| crystal | space group | functional | result |
|---|---|---|---|
| BaMnCoAs2 | I-4m2 | DFT-r2SCAN | nearest neighbours (Co–As) 2.47 Å; nearest neighbours (Mn–As) 2.47 Å; nearest neighbours (Ba–As) 3.46 Å |
| YTi4Ru5 | P4/mmm | DFT-r2SCAN | nearest neighbours (Ti–Ru) 2.60 Å; nearest neighbours (Y–Ru) 2.95 Å |
| Y6GeSe4 | Cmcm | r2SCAN+rVV10 | nearest neighbours (Y–Se) 2.79 Å; nearest neighbours (Y–Ge) 2.89 Å |
| La6InAl | P4/mmm | DFT-r2SCAN | nearest neighbours (La–Al) 3.52 Å; nearest neighbours (La–La) 3.52 Å; nearest neighbours (La–In) 3.56 Å |
| Y6Rh5In | Immm | DFT-r2SCAN | nearest neighbours (Y–Rh) 2.94 Å; nearest neighbours (Y–In) 3.08 Å |
| SrCu3Au2 | P6/mmm | DFT-r2SCAN | nearest neighbours (Cu–Au) 2.63 Å; nearest neighbours (Sr–Au) 3.14 Å |
| Sc3In2Ga | P4/mmm | DFT-r2SCAN | nearest neighbours (Sc–Ga) 2.93 Å; nearest neighbours (Sc–In) 3.13 Å |
| Ag2Bi2US6 | C2/m | r2SCAN+rVV10 | nearest neighbours (U–S) 2.69 Å; nearest neighbours (Ag–S) 2.72 Å; nearest neighbours (Bi–S) 2.77 Å |